Computed values

HISS predicts that interstitial H in amorphous In-Hf oxide (In:Hf = 5:1) (remark: a learned potential made the glass; the activation energy is too high, to judge by measurements on In-Ga-Zn oxides) has a SD across samples of the long-range migration barrier (from the deepest site), charge +1 of 0.19 eV. HISS predicts that a-In-Ga-Mg-O (In:Ga:Mg = 1:1:1) containing an H_i defect (remark: a learned potential made the glass; the activation energy is too high, to judge by measurements on In-Ga-Zn oxides) has a SD across samples of the long-range migration barrier (from the deepest site), charge +1 of 0.32 eV.